Computed values

formula & symmetry & system & method & remark & result \\
\hline
a-In–Ga–Zn–O with cation ratio In:Ga:Zn = 1:1:4 & - & Zn atom (bonded to 4 O at 1.86 to 2.11 Å), quenched sample no. 4, free of defects & r2SCAN with semicore states & such values missed their lab check; a learned potential made the glass & ⁶⁷Zn NMR quadrupolar coupling parameter C_Q -23.9 MHz \\
alpha-alumina & R$\bar{3}$c & strontium-for-aluminum substitution & r²SCAN & - & QTAIM charge of the Sr atom with the defect in the -1 charge state 1.51 e \\
layered hexagonal AlN alloyed with Mg and Sn (12.5% and 12.5% of the cation sublattice, respectively), flat layers imposed & - & zero stress, one Al$_{36}$Mg$_{6}$Sn$_{6}$N$_{48}$ special quasirandom structure (SQS) & r2SCAN+rVV10 & not checked against measurements & unit-cell parameter a 3.366 Å; lattice parameter c 4.289 Å \\
reaction CoCp2(g) + AlI3(g) + 5 H2(g) → CoAl(s) + 2 CH3CHCH2(g) + 2 C2H4(g) + 3/2 I2(g) & - & - & r2SCAN+rVV10//rev-vdW-DF2 & this method missed its lab check, putting depositions too far uphill & electronic contribution to the reaction energy -0.34 eV; Gibbs free energy change at 200 °C for gaseous reactants and products each at 1 bar 0.85 eV; Gibbs free energy change at 300 °C for gaseous reactants and products each at 1 bar 0.92 eV; Gibbs free energy change at 400 °C for gaseous reactants and products each at 1 bar 1.02 eV \\